A tin-site vacancy in rutile SnO2 (space group No. 136) (total magnetization (μB): 2 for q = -2, 1 for q = -3) was studied in HISS (remark: one charge is never the lowest (negative U); this method missed its lab check), where its transition level above valence band (-2/-3) equals 2.91 eV and its transition level below conduction band (-2/-3) equals 1.14 eV.

Within r2SCAN meta-GGA, a gallium-on-antimony antisite complexed with a gallium-on-antimony antisite in GaSb (minimum-energy configuration at every charge state) (remark: the pair may not be bound; one charge would lose its carrier to a band; not checked against measurements) is found to have a transition level above valence band (-2/-3) of 0.46 eV, a pressure coefficient of the transition level's height above the valence band (-2/-3) of 14 meV/GPa and a pressure coefficient of the transition level's depth below the conduction band (-2/-3) of 127 meV/GPa.

Nitrogen on the oxygen site complexed with zirconium on the silicon site in alpha-quartz SiO2 (space group No. 154) (minimum-energy configuration at every charge state) was studied in DD-r²SCAN (remark: the pair may not be bound; not checked against measurements), where its transition level above valence band (+1/0) equals 3.24 eV.

Within DD-RSH-CAM, palladium on the tantalum site in ferroelectric TaLiO3 (remark: less sure for a partly filled d or f shell; the carriers may be the host's own; a charge may not be stable) is found to have a transition level above valence band (+3/+2) of 1.54 eV and a transition level below conduction band (+3/+2) of 5.00 eV.

Tc on Ti's site in rutile TiO2 (space group P42/mnm) (net spin 0 μB at charge +3 and 1 μB at charge +2) was studied in HSE06 hybrid DFT (remark: depends on the cell's size), where its transition level above valence band (+3/+2) equals 1.05 eV and its transition level below conduction band (+3/+2) equals 2.37 eV.

Within DD-r²SCAN, hafnium on the aluminum site complexed with hydrogen at an interstitial site in rhombohedral AlLaO3 (minimum-energy configuration at every charge state) (remark: not checked against measurements) is found to have a transition level above valence band (+1/0) of 2.41 eV.

Vanadium on the silicon site complexed with a carbon-site vacancy in 4H-SiC (in the hh configuration (C on h, Si on h), M = 0 μB (q = -1) and 1 μB (q = -2), metastable structure at q = -2) was studied in HSE06 hybrid DFT, where its transition level above valence band (-1/-2) equals 2.69 eV and its transition level below conduction band (-1/-2) equals 0.45 eV.

A substitutional platinum atom complexed with carbon at an interstitial site in Si (spin state with total moment 0 μB for defect charge 0 and 1 μB for defect charge -1, metastable form of the defect at charge -1) was studied in r2SCAN meta-GGA (remark: the same atoms are lower as another defect; the spin is unsure; this method missed its lab check), where its transition level above valence band (0/-1) equals 0.51 eV and its transition level below conduction band (0/-1) equals 0.27 eV.

Nitrogen at an interstitial site in Al3InP4 (space group No. 215) (ordered alloy) was studied in r²SCAN with HSE06 band edges (remark: a lower state may be missing; the host's gap may be too narrow), where its transition level above valence band (+1/0) equals 0.61 eV, its transition level below conduction band (+1/0) equals 1.79 eV, its transition level above valence band (0/-1) equals 1.40 eV and its transition level below conduction band (0/-1) equals 1.00 eV.

nickel interstitial in amorphous La2Hf2O7 (average of the lowest-energy sites of the cells) was studied in HSE06 on r²SCAN geometries (remark: not checked against measurements; a learned potential made the glass; charge or spin leaves the guest in some cells), where its transition level above valence band (0/-1) equals 4.34 eV.

Within HSE06 hybrid DFT, chlorine on the nitrogen site in AlN (total magnetization (μB): 0 for q = +2, 1 for q = +1) is found to have a transition level above valence band (+2/+1) of 4.68 eV and a transition level below conduction band (+2/+1) of 0.91 eV.

Within HISS, tungsten at an interstitial site in alpha-Al2O3 (space group No. 167) (total magnetization (μB): 1 for q = +1, 0 for q = 0) (remark: this method missed its lab check) is found to have a transition level above valence band (+1/0) of 7.06 eV and a transition level below conduction band (+1/0) of 2.38 eV.

Within HSE06 hybrid DFT, palladium at an interstitial site in CdMg3Te4 (space group No. 215) (ordered alloy) (remark: a lower state may be missing; spin-orbit coupling matters here, and is left out; less sure for a partly filled d or f shell; the host's gap may be too narrow; this method missed its lab check) is found to have a transition level above valence band (+1/0) of 0.47 eV and a transition level below conduction band (+1/0) of 2.28 eV.

Within G0W0@r²SCAN + r²SCAN relaxation energies, silver at an interstitial site in quartz-type GeO2 (remark: a lower state may be missing; less sure for a partly filled d or f shell; an unsure finite-size correction; the host's gap may be too narrow; not converged with the cell's size; not checked against measurements) is found to have a transition level above valence band (+2/+1) of 1.31 eV.

Within DD-r²SCAN, tungsten on the cadmium site in CdTe (minimum-energy configuration at every charge state) (remark: not checked against measurements) is found to have a transition level above valence band (+1/0) of 1.37 eV, a pressure coefficient of the transition level's height above the valence band (+1/0) of -23 meV/GPa and a pressure coefficient of the transition level's depth below the conduction band (+1/0) of 106 meV/GPa.

Within r²SCAN with HSE06 band edges, platinum on the hafnium site in hafnon (HfSiO4) (remark: spin-orbit coupling matters here, and is left out; less sure for a partly filled d or f shell; the host's gap may be too narrow) is found to have a transition level above valence band (0/-1) of 2.89 eV, a transition level below conduction band (0/-1) of 4.36 eV, a transition level above valence band (-1/-2) of 4.03 eV and a transition level below conduction band (-1/-2) of 3.22 eV.

Within G0W0@r²SCAN + r²SCAN relaxation energies, Pt on Zn's site in MgZn3Se4 (space group P-43m) (an ordered alloy) (remark: spin-orbit coupling matters here, and is left out; less sure for a partly filled d or f shell; a charge may not be stable; the host's gap may be too narrow; not converged with the cell's size; not checked against measurements) is found to have a transition level above valence band (-1/-2) of 2.57 eV.

Within HSE06 hybrid DFT, Ag on Zr's site in HfZrO4 (space group Cmmm) (remark: less sure for a partly filled d or f shell; the host's gap may be too narrow) is found to have a transition level above valence band (-1/-2) of 1.77 eV, a transition level below conduction band (-1/-2) of 3.59 eV, a transition level above valence band (-2/-3) of 2.59 eV and a transition level below conduction band (-2/-3) of 2.77 eV.

Ruthenium at an interstitial site in AlGa7As8 (space group No. 216) (ordered alloy) was studied in DD-RSH-CAM (remark: a lower state may be missing; spin-orbit coupling matters here, and is left out; less sure for a partly filled d or f shell; a charge may not be stable; this method missed its lab check), where its transition level above valence band (+2/+1) equals 0.18 eV and its transition level below conduction band (+2/+1) equals 1.53 eV.

Within r²SCAN+rVV10, CO-for-S substitution in a free-standing octahedral (1T) SnS2 monolayer (remark: such values missed their lab check) is found to have a transition level above valence band (-1/-2) of 2.58 eV, a transition level below conduction band (-1/-2) of -0.63 eV and a transition level relative to the vacuum level (-1/-2) of -4.53 eV.

Within HSE06 hybrid DFT, F on O's site next to Y on Zr's site in monoclinic ZrO2 (space group P21/c) (in its lowest form at each charge) (remark: not checked against measurements) is found to have a transition level above valence band (0/-1) of 5.21 eV, a pressure coefficient of the transition level's height above the valence band (0/-1) of 11 meV/GPa and a pressure coefficient of the transition level's depth below the conduction band (0/-1) of -14 meV/GPa.

Within r²SCAN with HSE06 band edges, nitrogen at an interstitial site in Al3GaP4 (space group No. 215) (ordered alloy) (remark: a lower state may be missing) is found to have a transition level above valence band (+1/0) of 0.41 eV, a transition level below conduction band (+1/0) of 1.89 eV, a transition level above valence band (0/-1) of 1.54 eV and a transition level below conduction band (0/-1) of 0.77 eV.

Niobium on the hafnium site complexed with scandium on the hafnium site in monoclinic HfO2 (minimum-energy configuration at every charge state) was studied in HSEsol (remark: not checked against measurements), where its transition level above valence band (0/-1) equals 4.10 eV, its pressure coefficient of the transition level's height above the valence band (0/-1) equals 27 meV/GPa and its pressure coefficient of the transition level's depth below the conduction band (0/-1) equals -16 meV/GPa.

Within HSE06 hybrid DFT, O on N's site in h-BN (space group P63/mmc) (net spin 0 μB at charge +1 and 1 μB at charge 0) is found to have a transition level above valence band (+1/0) of 4.81 eV and a transition level below conduction band (+1/0) of 0.74 eV. As measured, BN (hexagonal, P63/mmc) has a defect level below the conduction band of 0.56 eV (for O, donor, O on N site, temperature-dependent resistivity).

Aluminum on the magnesium site complexed with a magnesium-site vacancy in MgO (minimum-energy configuration at every charge state) was studied in HSEsol (remark: not checked against measurements), where its transition level above valence band (0/-1) equals 0.68 eV, its pressure coefficient of the transition level's height above the valence band (0/-1) equals 4 meV/GPa and its pressure coefficient of the transition level's depth below the conduction band (0/-1) equals 60 meV/GPa.

Platinum at an interstitial site in Al7BN8 (space group No. 8) (ordered alloy) was studied in HSE06 hybrid DFT (remark: a lower state may be missing; spin-orbit coupling matters here, and is left out; less sure for a partly filled d or f shell; the host's gap may be too narrow; this method missed its lab check), where its transition level above valence band (+4/+2) equals 0.51 eV, its transition level below conduction band (+4/+2) equals 4.53 eV, its transition level above valence band (+2/+1) equals 0.78 eV, its transition level below conduction band (+2/+1) equals 4.27 eV, its transition level above valence band (+1/0) equals 1.34 eV and its transition level below conduction band (+1/0) equals 3.71 eV.

Titanium at an interstitial site in Si2CN4 (space group No. 41) was studied in HSE06 hybrid DFT (remark: a lower state may be missing; less sure for a partly filled d or f shell; a charge may not be stable; the carriers may be the host's own; the host's gap may be too narrow; this method missed its lab check), where its transition level above valence band (-2/-3) equals 5.70 eV and its transition level below conduction band (-2/-3) equals 0.08 eV.

As-for-Mo substitution in a freestanding 2H-phase MoS2 monolayer was studied in r²SCAN+rVV10 (remark: such values missed their lab check), where its transition level above valence band (+1/0) equals 0.05 eV, its transition level below conduction band (+1/0) equals 1.72 eV, its transition level relative to the vacuum level (+1/0) equals -6.11 eV, its transition level above valence band (0/-1) equals 0.92 eV, its transition level below conduction band (0/-1) equals 0.85 eV and its transition level relative to the vacuum level (0/-1) equals -5.24 eV.

Gold on the lead site in tetragonal TiPbO3 (space group No. 99) was studied in r²SCAN with HSE06 band edges (remark: spin-orbit coupling matters here, and is left out; less sure for a partly filled d or f shell; the host's gap is unsure; this method missed its lab check), where its transition level above valence band (+1/-1) equals 1.19 eV and its transition level below conduction band (+1/-1) equals 1.86 eV.

Tantalum on the aluminum site in AlGa3P4 (space group No. 215) (ordered alloy) was studied in r²SCAN with HSE06 band edges (remark: spin-orbit coupling matters here, and is left out; less sure for a partly filled d or f shell), where its transition level above valence band (+2/+1) equals 0.48 eV, its transition level below conduction band (+2/+1) equals 1.80 eV, its transition level above valence band (+1/0) equals 0.95 eV and its transition level below conduction band (+1/0) equals 1.33 eV.

Within HSE06 on r²SCAN geometries, ruthenium interstitial in amorphous HfO2 (average of the lowest-energy sites of the cells) (remark: not checked against measurements; a learned potential made the glass) is found to have a transition level above valence band (+2/0) of 3.27 eV.

Sodium on the niobium site in trigonal NbLiO3 was studied in HSE06 hybrid DFT (remark: a charge may not be stable; the host's gap is unsure), where its transition level above valence band (+3/+2) equals 1.57 eV, its transition level below conduction band (+3/+2) equals 3.56 eV, its transition level above valence band (+2/+1) equals 1.63 eV, its transition level below conduction band (+2/+1) equals 3.50 eV, its transition level above valence band (+1/0) equals 1.78 eV and its transition level below conduction band (+1/0) equals 3.35 eV.